First-principles data

UB2O6 (space group C2/c)
functional: r²SCAN+rVV10
second-order elastic constant C44: 6.4 GPa
second-order elastic constant C55: 7.8 GPa
second-order elastic constant C66: 94.1 GPa
second-order elastic constant C15: -1.3 GPa
second-order elastic constant C25: -5.4 GPa
second-order elastic constant C35: 2.6 GPa

Sb8Se9S3 (space group P-1)
functional: r²SCAN+rVV10
second-order elastic constant C11: 83.3 GPa
second-order elastic constant C12: 23.2 GPa
second-order elastic constant C13: 15.6 GPa
second-order elastic constant C22: 41.1 GPa
second-order elastic constant C23: 14.3 GPa
second-order elastic constant C33: 29.9 GPa

Mg2GaSbO6 (space group R3, #146)
functional: DFT-r2SCAN
second-order elastic constant C15: 11.9 GPa

AlVO3 (space group P2_1/m, #11)
functional: r²SCAN+U
second-order elastic constant C11: 340 GPa
second-order elastic constant C12: 76.4 GPa
second-order elastic constant C13: 49.2 GPa
second-order elastic constant C22: 280 GPa
second-order elastic constant C23: 92.8 GPa
second-order elastic constant C33: 259 GPa

MgNi2O4 (space group C2/m, #12)
functional: r²SCAN+U
second-order elastic constant C46: 29.4 GPa

C4H5F2NO2 (space group P2_1/c, #14)
functional: r²SCAN+rVV10
second-order elastic constant C46: 1.9 GPa

Ni5V(PO4)6 (space group R3, #146)
functional: r²SCAN+U
second-order elastic constant C11: 183 GPa
second-order elastic constant C12: 72.4 GPa
second-order elastic constant C13: 72.5 GPa
second-order elastic constant C33: 192 GPa
second-order elastic constant C44: 43.0 GPa
second-order elastic constant C14: 0.5 GPa

La5Au3Al17 (space group I4mm, #107)
functional: DFT-r2SCAN
second-order elastic constant C11: 138 GPa
second-order elastic constant C12: 40.8 GPa
second-order elastic constant C13: 65.6 GPa
second-order elastic constant C33: 136 GPa
second-order elastic constant C44: 57.0 GPa
second-order elastic constant C66: 49.8 GPa

titanium digermanide (TiGe2) (space group Cmcm, #63)
functional: DFT-r2SCAN
second-order elastic constant C11: 224 GPa
second-order elastic constant C12: 60.9 GPa
second-order elastic constant C13: 80.4 GPa
second-order elastic constant C22: 171 GPa
second-order elastic constant C23: 65.4 GPa
second-order elastic constant C33: 254 GPa

CuCo3(PO4)4 (space group Pm)
functional: r²SCAN+U
second-order elastic constant C46: 5.8 GPa

Ca3Zn2Al9 (space group Immm, #71)
functional: DFT-r2SCAN
second-order elastic constant C11: 122 GPa
second-order elastic constant C12: 44.3 GPa
second-order elastic constant C13: 28.3 GPa
second-order elastic constant C22: 116 GPa
second-order elastic constant C23: 35.8 GPa
second-order elastic constant C33: 107 GPa

ScZrTi2As2 (space group I4mm, #107)
functional: DFT-r2SCAN
second-order elastic constant C11: 195 GPa
second-order elastic constant C12: 107 GPa
second-order elastic constant C13: 70.6 GPa
second-order elastic constant C33: 262 GPa
second-order elastic constant C44: 80.5 GPa
second-order elastic constant C66: 123 GPa

C10H6BrN3S (space group P-1, #2)
functional: r²SCAN+rVV10
second-order elastic constant C11: 30.0 GPa
second-order elastic constant C12: 5.4 GPa
second-order elastic constant C13: 6.0 GPa
second-order elastic constant C22: 15.2 GPa
second-order elastic constant C23: 11.9 GPa
second-order elastic constant C33: 17.0 GPa

MgZr(BO3)2 (space group R-3, #148)
functional: DFT-r2SCAN
second-order elastic constant C15: 13.9 GPa

V2O3F2 (space group P-1, #2)
functional: r²SCAN+U
second-order elastic constant C45: 1.8 GPa
second-order elastic constant C46: -9.9 GPa
second-order elastic constant C56: 6.4 GPa

Ca2PdSn8 (space group P4/mmm)
functional: DFT-r2SCAN
second-order elastic constant C11: 78.9 GPa
second-order elastic constant C12: 42.9 GPa
second-order elastic constant C13: 42.8 GPa
second-order elastic constant C33: 80.5 GPa
second-order elastic constant C44: 18.9 GPa
second-order elastic constant C66: 25.4 GPa

LaMg2Zn2In2 (space group R-3m, #166)
functional: DFT-r2SCAN
second-order elastic constant C11: 117 GPa
second-order elastic constant C12: 31.5 GPa
second-order elastic constant C13: 29.5 GPa
second-order elastic constant C33: 90.7 GPa
second-order elastic constant C44: 39.1 GPa
second-order elastic constant C14: -1.0 GPa

tribasic barium phosphate (Ba3(PO4)2) (space group P2_1/c, #14)
functional: DFT-r2SCAN
second-order elastic constant C11: 54.2 GPa
second-order elastic constant C12: 33.7 GPa
second-order elastic constant C13: 27.9 GPa
second-order elastic constant C22: 71.1 GPa
second-order elastic constant C23: 27.6 GPa
second-order elastic constant C33: 23.6 GPa

CsSbO(OH)4 (space group P-1)
functional: DFT-r2SCAN
second-order elastic constant C11: 33.2 GPa
second-order elastic constant C12: 18.8 GPa
second-order elastic constant C13: 17.4 GPa
second-order elastic constant C22: 47.4 GPa
second-order elastic constant C23: 23.3 GPa
second-order elastic constant C33: 62.7 GPa

C7H8N2O3S (space group P-1, #2)
functional: r²SCAN+rVV10
second-order elastic constant C24: -1.4 GPa
second-order elastic constant C25: 2.3 GPa
second-order elastic constant C26: -11.1 GPa
second-order elastic constant C34: 3.4 GPa
second-order elastic constant C35: 7.4 GPa
second-order elastic constant C36: -2.9 GPa

Rb2CuV2O4(PO4)2 (space group P21/c)
functional: DFT-r2SCAN
second-order elastic constant C46: 1.1 GPa

Zr8C5 (space group P4_332, #212)
functional: DFT-r2SCAN
second-order elastic constant C11: 254 GPa
second-order elastic constant C12: 100 GPa
second-order elastic constant C44: 115 GPa

Sr2ZnIrO6 (space group I4/m, #87)
functional: DFT-r2SCAN
second-order elastic constant C16: 7.9 GPa

MnAu5 (space group P-62m)
functional: DFT-r2SCAN
second-order elastic constant C11: 183 GPa
second-order elastic constant C12: 134 GPa
second-order elastic constant C13: 112 GPa
second-order elastic constant C33: 192 GPa
second-order elastic constant C44: 24.2 GPa

double perovskite Ca2FeOsO6
functional: r²SCAN+U
second-order elastic constant C44: 100 GPa
second-order elastic constant C55: 82.5 GPa
second-order elastic constant C66: 83.7 GPa
second-order elastic constant C15: 5.8 GPa
second-order elastic constant C25: 3.4 GPa
second-order elastic constant C35: -5.6 GPa

MnSc6O12 (space group R-3)
functional: r²SCAN+U
second-order elastic constant C15: 11.7 GPa

Ta3Mo5 (space group Immm)
functional: DFT-r2SCAN
second-order elastic constant C11: 453 GPa
second-order elastic constant C12: 151 GPa
second-order elastic constant C13: 145 GPa
second-order elastic constant C22: 382 GPa
second-order elastic constant C23: 209 GPa
second-order elastic constant C33: 397 GPa

TbCuSi (space group P6_3/mmc, #194)
functional: DFT-r2SCAN
second-order elastic constant C11: 218 GPa
second-order elastic constant C12: 55.4 GPa
second-order elastic constant C13: 72.9 GPa
second-order elastic constant C33: 114 GPa
second-order elastic constant C44: 62.9 GPa

Y3Ga8 (space group C2/m, #12)
functional: DFT-r2SCAN
second-order elastic constant C44: 58.4 GPa
second-order elastic constant C55: 55.1 GPa
second-order elastic constant C66: 59.1 GPa
second-order elastic constant C15: -4.9 GPa
second-order elastic constant C25: -3.0 GPa
second-order elastic constant C35: -7.6 GPa

Hg2Cd (space group I4/mmm, #139)
functional: DFT-r2SCAN
second-order elastic constant C11: 38.9 GPa
second-order elastic constant C12: 31.9 GPa
second-order elastic constant C13: 31.7 GPa
second-order elastic constant C33: 127 GPa
second-order elastic constant C44: 6.6 GPa
second-order elastic constant C66: 9.2 GPa

C15 TiCo2 (space group Fd-3m, #227)
functional: DFT-r2SCAN
second-order elastic constant C11: 250 GPa
second-order elastic constant C12: 142 GPa
second-order elastic constant C44: 103 GPa

Zr4Sn2CN (space group P-3m1, #164)
functional: DFT-r2SCAN
second-order elastic constant C11: 240 GPa
second-order elastic constant C12: 87.4 GPa
second-order elastic constant C13: 93.1 GPa
second-order elastic constant C33: 262 GPa
second-order elastic constant C44: 96.6 GPa
second-order elastic constant C14: 0.1 GPa